Calculated properties

RPBE//rev-vdW-DF2 predicts that atomic carbon on the aluminum/cobalt-terminated CoAl(110) surface precovered with oxygen at 6.6 atoms/nm² (simulation cell of 0.91 nm² in the surface plane) (remark: the same calculation in rev-vdW-DF2 missed its lab check on clean surfaces) has a formation energy referenced to gas-phase CH4 and H2 of 1.78 eV and an adsorption energy difference from the bare surface (positive if weaker) of -0.17 eV.